Simulation summary

tetragonal Co3CrSi4Sm2 (P-4m2)
functional: DFT (r2SCAN)
remark: 4f moments left out; the magnetic order is undecided
magnetic moment: 0.26 μB/atom

FeSc2TaS6 (P312)
functional: r²SCAN+rVV10
magnetic moment: 0.00 μB/atom

trigonal BiFe3Sb2Ta3 (P3m1)
functional: DFT (PBEsol)
magnetic moment: 0.00 μB/atom

Ca3Ag4Si3 (C2/m)
functional: DFT (r2SCAN)
magnetic moment: 0.00 μB/atom

tetragonal Ir2Mn4Pd4Si (I4mm)
functional: DFT (r2SCAN)
magnetic moment: 0.00 μB/atom

Cu2ZrO3 (P21/c)
functional: DFT (r2SCAN)
magnetic moment: 0.00 μB/atom

monoclinic CdGaI3Te (Cm)
functional: r²SCAN+rVV10
magnetic moment: 0.00 μB/atom

monoclinic Bi2InTe3 (P2/m)
functional: r²SCAN+rVV10
magnetic moment: 0.00 μB/atom

tetragonal Mn2SiTe4 (P-4m2)
functional: r²SCAN+rVV10
magnetic moment: 0.00 μB/atom

trigonal Al4Cr4NbV3 (P-3m1)
functional: DFT (r2SCAN)
remark: the magnetic order is undecided
magnetic moment: 0.04 μB/atom

CaZrO3 (R3c)
functional: DFT (r2SCAN)
magnetic moment: 0.00 μB/atom

Sr3VSb3 (Pnma)
functional: DFT (r2SCAN)
magnetic moment: 0.29 μB/atom